Simulation summary

* Zr<sub>3</sub>HfS<sub>6</sub>Se<sub>2</sub> (space group R-3m, #166): MACE-MPA-0+D3(BJ) (machine-learned potential) ΔH<sub>f</sub> -1.55 eV per atom
* Nb<sub>3</sub>V<sub>5</sub> (space group P4/mmm, #123): PET-OMAD-S (machine-learned potential) ΔH<sub>f</sub> 0.05 eV per atom